DFT results

When a (100)-oriented surface of tetragonal Ni3Fe2Mn (P4/nmm) (5.2 Å film) is calculated with DFT (LDA) (remark: doubtful: it includes the strain energy of another functional's geometry), the E_surf is 3.2 J/m². When substitutional As on the O site (site 2 of 2) in monoclinic Sn2BaO3 (C2/c) (1 in 18) is calculated with DFT-r2SCAN, the mean distance between the dopant and its 2 nearest neighbours is 2.601 Å and the per-atom volume change ΔV/V0 is 7.498 %. We ran HISS on a (10-10)-oriented surface of hexagonal CrGe (chromium monogermanide) (P6/mmm) (10.0 Å film) and found that its theoretical electronic band gap is 0.0 eV. We ran DFT-r2SCAN on rhombohedral GaNiPdBa (R3m) and found that its electronic density of states near the Fermi level (within about 0.2 eV) is 0.489 states/eV per atom and its avg. Fermi velocity vF is 4.568 10⁵ m/s. We ran optB88-vdW on substitutional Y on the Ca site in tetragonal CaSrGe (P4/nmm) (1 in 8) (remark: doubtful: the moment doesn't fit the electron count, so bands are partly filled on this k-mesh) and found that its net spin magnetization integrated over the cell is 0.777 μB and its maximum atom-resolved spin moment is 0.088 μB. When neutral antisite Pt on the Co sublattice (next to 6 Co and 6 Ni) in monoclinic Ni3PtCo2 (C2/m) (36-atom cell, from the pure elements) is calculated with MACE-MPA-0 (machine-learned potential), the formation enthalpy is -0.3 eV. When a film, in (100) orientation, of Ag8Ge (about 9 Å thick) is calculated with DFT-r2SCAN, the E_vac − EF is 4.2 eV. When monoclinic Pt2Zr2HfSe10 (C2/m) is calculated with HSE06+D3, the ρ is 6.964 g/cm3, the mean NN distance is 2.577 Å, the unit-cell parameter a is 14.21 Å, the cell parameter along the b axis is 3.726 Å, the c is 13.87 Å and the lattice angle β of the conventional cell is 89.98 °. When orthorhombic SrWO4 (strontium tungsten oxide) (Cmc21) is calculated with DFT-PBEsol, the mean atomic volume is 13 Å3/atom. We ran DFT-r2SCAN on the (10-10) surface of Nb2CuZn3 (P63/mmc) (13.0 Å film) and found that its E_vac − EF is 3.9 eV. We ran DFT-r2SCAN on B2 NiMn (Pm-3m) and found that its electronic density of states near the Fermi level (within about 0.4 eV) is 0.492 states/eV per atom, its spin polarisation in the vicinity of the Fermi level is -37.12 % and its maximum atom-resolved spin moment is 3.855 μB. We ran PET-OMat-S (machine-learned potential) on rhombohedral InSbTe2 (R3m) and found that its E_form is -0.2 eV per atom. We ran MS-PBEl on a (110)-oriented surface of tetragonal AlWTaTi (P4mm) (6.9 Å film) and found that its E_vac − EF is 4.6 eV. When trigonal Ni2TiSi6 (P-3m1) is calculated with DFT-PBEsol, the mean atomic volume is 14 Å3/atom. When a (001)-oriented surface of monoclinic Y3NdS6 (P21/m) (10.6 Å film) is calculated with DFT-PBEsol, the EA is 4.5 eV. When rhombohedral Cu2TeCl6 (R-3) is calculated with SevenNet-0+D3(BJ) (machine-learned potential) (remark: without LO-TO splitting), the highest Γ-point phonon frequency is 255 cm-1.